Computed values

Q: What does AM05 give for Ag substituting for Mg (next to 1 Bi, 1 In and 10 Mg) in Mg14InBi [P-6m2] (1 in 42) (remark: doubtful: it includes the strain energy of another functional's geometry)?
A: The substitution energy is -0.19 eV.

Task: estimate the GGA-PBEsol result for trigonal Fe<sub>2</sub>Ni<sub>7</sub> (0001) [P-31m] (6.0 Å film).
Answer: work function 5.08 eV